DFT results

r2SCAN run on AlTaO4 [I41/a] finished: rms vibrational amplitude of aluminum along a single axis at T = 298 K = 0.065 Å, rms vibrational amplitude of tantalum along a single axis at T = 298 K = 0.053 Å, rms vibrational amplitude of oxygen along a single axis at T = 298 K = 0.071 Å